{"formula": "Na2RuCl6", "sg": "R-3", "xc": "GGA-PBEsol", "largest spin moment on one atom [μB]": 1.481}
{"formula": "Ba2 Mn1 O6 Zr1", "sg": "Fm-3m, no. 225", "xc": "MN15-L", "remark": "not the ground state", "largest spin moment on one atom [μB]": 3.390}